1. clean W(110) surface, reaction Mo(CO)6 → Mo(CO)5* + CO* at a full inhibitor layer of butyltrihydroxysilane (bound by Si(nBu)(OH)3 → SiC4H11O3* + ½ H2; 5.4 per nm²), 1.48 nm² of surface per supercell: r2SCAN+rVV10 (remark: not checked against measurements; a structure isn't fully relaxed; from a constrained structure, not a true saddle; the inhibitors move aside, over an unknown barrier) transition-state energy (relative to the separated reactants) 7.61 eV, activation barrier (from the adsorbed state) 8.03 eV, shift of the transition-state energy by the inhibitor (inhibited less uninhibited surface, each at its best site) 13.21 eV
2. clean Ru(0001) surface, reaction Ru(tmm)(CO)3 → Ru(tmm)(CO)2* + CO* (Ru(tmm)(CO)3 = tricarbonyl(trimethylenemethane)ruthenium) at a full inhibitor layer of 1,2,4-triazole (bound by triazole → C2H3N3*; 3.8 per nm²), 1.57 nm² of surface per supercell: r2SCAN+rVV10 (remark: not checked against measurements; an unconfirmed saddle; the inhibitors move aside, over an unknown barrier) transition-state energy (relative to the separated reactants) 0.07 eV, activation barrier (from the adsorbed state) 0.81 eV, shift of the transition-state energy by the inhibitor (inhibited less uninhibited surface, each at its best site) 4.01 eV